1. hexagonal close-packed aluminum (11$\bar{2}$0) surface, 4.3 Å thin film: PBEsol work function 4.2 eV; vs observed: Al (α-Al, fcc, Fm-3m): work function 4.28 eV
2. hexagonal rhodium monoboride (10$\bar{1}$0) surface, 8.7 Å thin film: PBE work function 4.3 eV
3. scandium indium gallium nitride (ScInGaN$_3$) (space group Imm2, No. 44), neutral gallium vacancy, 30-atom supercell at -2.4% (001) epitaxial strain, {001} in tetragonal indexing: PBEsol mean outward shift of the defect site's first shell of neighbours 0.372 Å, largest shift of a host atom 0.385 Å
4. L12 AuCu$_3$ (space group Pm$\bar{3}$m, No. 221), neutral gold antisite on the copper site, 32-atom host supercell, Cu-rich regime: PBEsol defect formation energy 0.4 eV
5. I1 Mn1 Sb1 Se2 (space group C2/m, No. 12), neutral manganese antisite on the antimony site, 30-atom supercell: PBEsol net spin moment of the cell 34 μB, largest spin moment on one atom 4.152 μB
6. AgCu$_2$Sn intermetallic (space group P2$_1$/m, No. 11), (010) surface, 8.7 Å thin film: LDA work function 4.9 eV
7. skutterudite LaOs$_4$As$_{12}$, neutral arsenic vacancy, 34-atom supercell: r2SCAN mean outward shift of the defect site's first shell of neighbours 0.138 Å, largest shift of a host atom 0.229 Å
8. W$_2$Co$_3$Ir intermetallic (space group R$\bar{3}$m, No. 166): PET-OMat-S (machine-learned potential) bulk modulus 254 GPa
9. ordered Sc$_{0.6}$In$_{0.2}$Ga$_{0.2}$N (space group Cm, No. 8), zirconium substitutional on scandium (site 3 of 3), 1/9 substitution: PBEsol lattice constant a 10.49 Å, lattice constant b 3.158 Å, lattice constant c 7.725 Å, mean distance from the doped site to its 6 nearest neighbours 2.216 Å, change in volume per atom 0.552 %
10. MnP-type nickel monosilicide: PBE (remark: doubtful: it includes the strain energy of another functional's geometry) energy of formation -0.5 eV/atom; vs observed: formation enthalpy -89.6 kJ/mol, or -0.464 eV/atom (298 K)
11. ordered InCl$_{0.5}$I$_{0.5}$ (space group C2/m, No. 12): PBEsol lattice constant a 15.23 Å, lattice constant b 4.492 Å, lattice constant c 9.030 Å, density 5.170 g/cm³, mean distance to the nearest neighbour 3.009 Å, β of the conventional cell 125.4 °
12. ordered Si$_{1.5}$Ge$_{0.5}$C (space group I$\bar{4}$m2, No. 119): PBE+D3(BJ) density of states within about 0.2 eV of the Fermi level 0.196 states/eV per atom
13. tantalum, (001)-oriented film, with a thickness of about 13 Å: PBEsol calculated band gap 0.0 eV
14. C5 Si6 Sn1 (space group P31m, No. 157): PBEsol mean electron mass 0.44 m_e
15. chromium disilicide (110) surface (space group I4/mmm, No. 139), 6.5 Å thin film: PBEsol (remark: doubtful) surface energy 2.3 J/m2
16. cerium iron nickel silicide (CeFeNiSi) (space group Cmcm, No. 63), (001) surface, 6.0 Å thin film: PBE (remark: doubtful) net moment 0.2 μB/atom
17. Co6 Ge1 Si5 Zr1 (space group P6mm, No. 183): WC energy of mixing from ZrCo6Ge6 and ZrCo6Si6 in the P6/mmm structure -8.344 meV/atom
18. gallium selenide, atomically thin sheet: HSE06@PBE calculated band gap 2.6 eV
19. monoclinic indium germanate (110) surface, 15.7 Å thin film: vdW-DF2 ionization energy 7.5 eV
20. ordered SnSe$_{0.5}$Te$_{0.5}$ (100) surface (space group C2/m, No. 12), 14.2 Å thin film: LDA (remark: doubtful) work function 4.3 eV
21. GeSi14C (space group P3m1), As substituting for Ge, 1 in 4: PBEsol lattice constant a 3.753 Å, lattice constant c 24.87 Å, mean distance from the doped site to its 4 nearest neighbours 2.402 Å, change in volume per atom 0.035 %
22. GaAlN2 (space group P3m1), Si substituting for N (site 6 of 6), 1 in 24: r2SCAN lattice constant a 3.160 Å, lattice constant c 15.64 Å, mean distance from the doped site to its 4 nearest neighbours 2.206 Å, change in volume per atom 3.372 %
23. ordered CuAl$_{0.5}$Ga$_{0.5}$O$_2$ (11$\bar{2}$0) surface (space group P$\bar{3}$m1, No. 164), 4.4 Å thin film: r²SCAN+D3(BJ)-ATM electron affinity 3.5 eV
24. C2 Nb1 Si1 (11$\bar{2}$0) surface (space group P3m1, No. 156), 4.8 Å thin film: PBE surface energy 1.9 J/m2